DFT results

PBEsol run on orthorhombic Cd2ZnTe3 (Cmc2_1, orthorhombic) finished: K0 = 44 GPa
PET-OMat-S (machine-learned potential) run on tetragonal AuZn2AlTe4 (I-42m, tetragonal) finished: K0 = 44 GPa